tetragonal IrCoNi4Al6 (No. 107)
functional: LDA
remark: doubtful: it includes the strain energy of another functional's geometry
formation energy: -0.74 eV/atom

Cd3SeTe2 (Immm)
functional: CHGNet 0.3.0 (machine-learned potential)
remark: doubtful: it relaxed to a cell whose proportions differ from the given one's by over 8%
volume: 28.8 Å³/atom

orthorhombic Cd3STe2 (No. 44), with the lattice vectors of Hg3STe2
functional: LDA
hole mass (harmonic mean over directions): 0.104 m_e

Nb5B6 (Cmmm), +1.5% uniaxial strain along [010], other dimensions held
functional: PBEsol
calculated band gap: 0.00 eV